First-principles data

compound & space group & method & magnetic moment [μB per atom] \\
\hline
LiMn$_4$O$_8$ & Cm, No. 8 & r2SCAN+U & 0.00 \\
BaTaO$_3$ & Pm$\bar{3}$m, No. 221 & r2SCAN+rVV10 & 0.00 \\
La$_3$Mg$_7$Ir$_4$ & C2/m, No. 12 & DFT (PBEsol) & 0.00 \\
LaNbSi & P4/nmm & DFT (PBEsol) & 0.00 \\